Calculated properties

- a-InGaZnO<sub>4</sub> obtained at a quenching rate of 270 K ps⁻¹, O atom (neighbours Ga at 1.84 Å (which has 4 O), In at 2.15 Å (6 O), In at 2.18 Å (4 O); 3.61 Å from the defect) at an O vacancy holding one H (charge -1; as H on metal; the missing O was bonded to 2 In and 1 Ga; nearest metals In at 1.8 Å, Ga at 2.1 Å, In at 2.4 Å, In at 3.5 Å and Ga at 3.5 Å): HSE06 ΔSCF on r2SCAN geometries (remark: not checked against measurements; a learned potential made the glass; it may ionize in a larger cell; metals trap two of the electrons, and in HSE06 such forms are almost never as stable as charge +1; without the cell's charged background, about 0.2 eV higher per unit of positive charge) O 1s BE shift vs. mean O BE of the defect-free film -0.77 eV